Simulation summary

crystal	space group	system	functional	remark	result
As₄Au₂La₃Tb	R3̄m	neutral terbium vacancy	r2SCAN meta-GGA	4f moments left out	change of the net moment by a vacancy 0.00 μB
La₂Si	I4/mcm	-	r2SCAN meta-GGA	-	density 5.51 g/cm³; energy above competing phases 75 meV/atom; cohesive energy 4.70 eV/atom; states at Fermi level 0.47 per eV per atom
MnPt₁₂Sn₃	P4/mmm	-	r2SCAN meta-GGA	the magnetic order is undecided	net magnetic moment 0.33 μB/atom
Na5Fe4(AsO4)5(SeO4)	I-4c2	-	r²SCAN+rVV10	-	volume 11.6 Å³/atom